crystal; symmetry; theory; result
Ba1 F1 Nb4 O5; P4/mmm, no. 123; r2SCAN with the coupling to phonons; Sommerfeld coefficient γ in r2SCAN 5.96 mJ/(mol K²)
Na1 Pb4 S5; I4/m, no. 87; anisotropic Eliashberg theory in r2SCAN; superconducting temperature by anisotropic Eliashberg theory in r2SCAN 2.3 K